gallium zinc oxide (amorphous, 2 Ga per 1 Zn), O atom (bonded to 1 Ga and 2 Zn; 3.83 Å from the defect) at interstitial H (charge -1; as a hydroxyl; nearest metals Ga at 2.4 Å, Zn at 2.7 Å, Ga at 2.7 Å, Ga at 3.0 Å and Zn at 3.1 Å)
functional: LAK on r2SCAN geometries
remark: such values missed their lab check; a learned potential made the glass; metals trap two of the electrons; the sign means little, as η is near 1
¹⁷O quadrupolar coupling constant C_Q: -4.49 MHz

indium gallium oxide (amorphous, 1 In per 5 Ga), O atom (bonded to 1 In and 3 Ga at 1.92 to 2.27 Å), defect-free, melt-quenched sample 7
functional: LAK on r2SCAN geometries
remark: such values missed their lab check; a learned potential made the glass
¹⁷O quadrupolar coupling constant C_Q: -1.76 MHz